Formula, Symmetry, Case, Method, Remark, Result, measured
ferroelectric LiNbO₃, R3c, -, DFT-PBEsol, -, "frequency of the lowest Γ-point optical mode (negative values denote imaginary frequencies) 149.1 1/cm; orientationally averaged electronic relative permittivity εr,∞ 5.482", "electronic permittivity = 4.5 (single crystal, at 1060 nm, square of refractive index at 1.06 um)"
ordered Hf₀.₂₅Zr₀.₂₅Ti₀.₅O₂, I-4m2, -, AM05, -, computed minimum direct energy gap 3.534 eV, -
CoFePd₂, Fm-3m, -, rSCAN, -, net magnetization 1.4 μB per atom, -
MgIr2Al, Fm-3m, on the lattice of MgIr2Si, DFT-r2SCAN, without LO-TO splitting, maximum zone-center phonon frequency (no LO-TO splitting) 392 1/cm, -